Computed values

| crystal | symmetry | case | functional | remark | result |
|---|---|---|---|---|---|
| NbRuNiAl | I-4m2 | - | DFT-PBEsol | without LO-TO splitting | highest Γ-point phonon frequency 340 cm-1 |
| MoAl | Fd-3m | (110) surface, 8.7 Å film | HSEsol | - | vacuum work function 4.8 eV |
| yttrium scandium aluminum nitride YScAl2N4 | No. 12 | neutral antisite Y on the Sc sublattice, 32 atoms/cell | DFT-HSE06 | - | calculated largest energy gap near the Fermi level 1.835 eV; calculated HOMO-LUMO gap 1.835 eV |
| ZnHfN2 | I-42d | (110) surface, 9.9 Å film | r²SCAN+D3(BJ)+SOC | doubtful: it includes the strain energy of another functional's geometry | specific surface energy 2.0 J m-2 |
| cesium barium iodide Cs2BaI4 | No. 12 | (010) slab, slab thickness = 12.7 Å | SG4 | - | electron affinity χ 2.1 eV |
| In3Ga4P3As4 | No. 160 | - | r²SCAN0 | - | calculated largest energy gap near the Fermi level 1.608 eV; calculated HOMO-LUMO gap 1.608 eV |
| cotunnite HfO2 | - | P atom occupying an O lattice site (3-fold site), 1 in every 16 substituted | DFT-r2SCAN | - | net spin magnetisation per cell 1 μ_B; largest single-site spin moment (m_max) 0.434 μ_B |
| CaAg5In intermetallic | No. 119 | neutral In monovacancy, relative to the pure elements, supercell of 28 atoms | DFT (LDA) | doubtful: it includes the strain energy of another functional's geometry | formation energy 2.4 eV |
| CaC2-type BaO2 | - | Hf atom occupying a Ba lattice site, 1 in every 16 substituted | AM05 | doubtful: the cells may differ in a second way, such as a distortion that only some of them made, so their differences needn't come from the stated change | net spin magnetisation per cell 2 μ_B; largest single-site spin moment (m_max) 0.445 μ_B |
| ScNiGa2 intermetallic | No. 63 | - | DFT-HSE06 | doubtful: it includes the strain energy of another functional's geometry | formation enthalpy -0.7 eV/atom |
| hafnium telluride HfTe3 | No. 11 | - | vdW-DF3-opt1 | - | density of states within about 0.4 eV of the Fermi energy 0.321 states/eV per atom |
| rubidium lithium mercury fluoride RbLiHgF6 | No. 149 | neutral F interstitial, relative to the pure elements, supercell of 27 atoms | MS-B86bl | doubtful: it includes the strain energy of another functional's geometry | formation energy 0.1 eV |
| MoNi4 intermetallic | No. 87 | (100) slab, slab thickness = 8.5 Å | SevenNet-l3i5 (machine-learned potential) | - | specific surface energy 2.6 J m-2 |
| magnesium zinc oxide Mg2ZnO3 | No. 40 | (010) slab, slab thickness = 4.0 Å | DFT-HSE06 | - | calculated minimum direct band gap 3.649 eV |
| B1 SrO | - | Ta atom occupying a Sr lattice site, 1 in every 16 substituted | vdW-DF2 | doubtful: the cell isn't fully relaxed | net spin magnetisation per cell 2.618 μ_B; largest single-site spin moment (m_max) 1.143 μ_B |
| HfPtSe2Te2 | No. 8 | - | r²SCAN+D3(BJ) | - | density of states within about 0.2 eV of the Fermi energy 0.150 states/eV per atom |